DFT results

formula; case; theory; remark; result
methylated amorphous SiO2 (a model of SiOCH), with 2.8 Si-CH3 and 1.4 OH per nm²; reaction OH* + EtSH → SEt* + H2O (EtSH = ethanethiol), 1.45 nm² cell; ωB97M-V//r2SCAN+rVV10 with a CCSD(T) cluster correction; "r2SCAN+rVV10 missed its lab check on barriers; one patch of a glass that a learned potential made; the slab may have a lower form"; transition-state energy (relative to the separated reactants) 1.28 eV
amorphous Al2O3 with 7.2 OH per nm²; "reaction O-H* + MoCp2H2 → O-MoH2(C5H5)* + CpH (MoCp2H2 = bis(cyclopentadienyl)dihydridomolybdenum) at a full inhibitor layer of bis(dimethylamino)dimethylsilane (bound by SiMe2(NMe2)2 + H* → SiC4H12N* + C2H7N; 1.8 per nm²), less one molecule per cell,, 1.11 nm² cell"; r2SCAN+rVV10; "not checked against measurements; one patch of a glass that a learned potential made; the slab has a lower form"; "transition-state energy (relative to the separated reactants) 0.89 eV; activation barrier (from the adsorbed state) 2.01 eV; shift of the transition-state energy by the inhibitor (inhibited less uninhibited surface, each at its best site) 0.28 eV; reaction energy (from the separated reactants to the adsorbed products) 0.32 eV; reaction energy (from the separated reactants to the separated products) 0.82 eV"